Computed values

With r²SCAN+rVV10//rev-vdW-DF2, we obtain for detachment of CH3NC(CH2)NCH3 from the Ru adatom of Ru(CH3NC(CH2)NCH3)* on Ru(10-11), with CH3NC(CH2)NCH3 remaining on the surface (remark: this method puts whole depositions too far uphill) a reaction energy (each species adsorbed separately) of -0.16 eV.

With optB88-vdW//r²SCAN+rVV10, we obtain for the reaction MoO2(acac)2 → C10H13MoO6* + H* (by C-H scission; MoO2(acac)2 = bis(acetylacetonato)dioxomolybdenum) at a full inhibitor layer of aniline (bound by aniline → C6H6N* + ½ H2; 2.6 per nm²) on bare Mo(110) (1.54 nm² cell) (remark: not checked against measurements; a product has no bond to the surface, and might desorb) a reaction energy (from the separated reactants to the adsorbed products) of -1.12 eV.